Calculated properties

Formula & Case & Method & Remark & E_B(Rh 3d5/2) (E_F = 0, calibrated to one experimental line) [eV] & Rh 3d5/2 CLS relative to the substrate component [eV] \\
\hline
clean (111) surface of rhodium & surface Rh atom (bonded to 9 Rh, and to Mo of the adsorbate; 0.1 Å above the adsorbate-free surface's top heavy atom; one of 3 alike) beside the adsorbed product of the step MoO2Cl* → MoO2* + Cl* (earlier: MoO2Cl2 dissociates at its bond to Cl), areal coverage of 1.01 per square nanometer & PBEsol ΔSCF on r2SCAN+rVV10 geometries & its lab check passed, but had no case like this; the product may have lower forms & 307.05 & -0.17 \\